Computed values

1. monoclinic ordered GeS0.5Se0.5 (P21/m): revPBE average electron effective mass 0.26 m₀
2. tetragonal TlInSe2 (thallium indium selenide) (I4/mcm), (101)-oriented surface, d_slab = 5.1 Å: HSE06 CBM depth below vacuum 3.22 eV
3. hexagonal NbSe2 (niobium(IV) selenide) (P63/mmc), two-dimensional crystal, 2-layer: PBE+D3(BJ) cleaving energy 0.58 J/m^2
4. triclinic ordered ZrSn0.5Si0.5O4 (P-1): PBEsol heat of formation -2.75 eV/atom
5. orthorhombic LiLa4AuO8 (Cmmm), point defect H(i)^{×}, 28-atom supercell, referenced to the pure elements: PBEsol defect formation energy 0.51 eV
6. monoclinic Sn2PtS3Se3 (Cm), two-dimensional crystal, number of layers: 1: LDA (remark: doubtful) valence band maximum below the vacuum level 5.83 eV
7. rhombohedral HfSiC2 (11-20) (R3m), d_slab = 4.9 Å: r2SCAN computed VBM–CBM gap 0.22 eV
8. Cu2As (P4/nmm): PET-OMat-S (machine-learned potential) heat of formation 0.02 eV/atom
9. monoclinic lanthanum orthotantalate (001), d_slab = 7.6 Å: PBEsol valence band maximum below the vacuum level 5.72 eV
10. CaFe2Si4O12 (C2): HSE06 (remark: not the ground state) computed largest gap near EF 3.900 eV, computed gap between the highest occupied and lowest unoccupied levels 3.900 eV, highest spin moment of any atom 4.092 Bohr magnetons
11. PtPdSi2 (P21/m), (010) surface, 5.3 Å film: rev-vdW-DF2 (remark: doubtful: it includes the strain energy of another functional's geometry) surface energy 1.72 J/m^2
12. K2BaSi4 (Ima2), neutral K vacancy (10-fold site), 28-atom cell, from the pure elements: r2SCAN defect formation energy 1.51 eV
13. tetragonal Ga3AsSb2 (100) (I-4m2), d_slab = 8.5 Å: PBEsol CBM depth below vacuum 4.16 eV
14. tetragonal SnSi2Ge3 (I-4m2), +1% biaxial strain in the (001) plane: HSE06@PBE computed largest gap near EF 0.818 eV, computed gap between the highest occupied and lowest unoccupied levels 0.818 eV
15. WMoPt2 (Pmm2), Cr substituting for Mo, 1 in 8: r²SCAN+rVV10 (remark: doubtful: it includes the strain energy of another functional's geometry) substitution energy E_sub 0.66 eV
16. trigonal ordered Mg0.5Zn0.5O (P-3m1), point defect V(O)^{×} (next to 6 Zn), 48 atoms per supercell: LDA computed largest gap near EF 1.024 eV, computed gap between the highest occupied and lowest unoccupied levels 1.024 eV; vs measured: Mg0.5Zn0.5O (alloy): band gap = 4.5 eV (film)